Compound & System & Functional & Remark & 0/-1 trap level above the GaAs valence band edge [eV] \\
\hline
regular As-As bond with added NH near the interface of Al2O3 on As-terminated GaAs(001) & distance from interface 1 1.0 Å, within GaAs, upper (001) face ending in As and adjoining Al2O3 & HISS & one site in one model; one charge is only metastable; a lower structure may be missing; the passivant doesn't stay bonded at the defect; the defect moves or rebonds away from this site; includes a wider rearrangement of the stack; the same calculation in HSE06 missed its lab check & -0.08 \\